Computed values

| compound | space group | case | functional | absolute Seebeck coefficient S(T = 300 K) at doping level N = 1e+18 cm⁻³ [μV K⁻¹] | absolute Seebeck coefficient S(T = 300 K) at doping level N = 1e+19 cm⁻³ [μV K⁻¹] | absolute Seebeck coefficient S(T = 300 K) at doping level N = 1e+20 cm⁻³ [μV K⁻¹] | absolute Seebeck coefficient S(T = 300 K) at doping level N = 1e+21 cm⁻³ [μV K⁻¹] |
|---|---|---|---|---|---|---|---|
| Lu2Zr2O7 | C2/m, monoclinic | hole carriers | HSE06 + SOC | 682 | 485 | 295 | 139 |